SrAg2Al3 (space group P6/mmm, no. 191) | DFT-LDA | V/N 19.2 A^3/atom
Mo2Si (space group P4/nmm) | vdW-DF-cx | DOS within ~0.2 eV of EF 0.760 states/eV per atom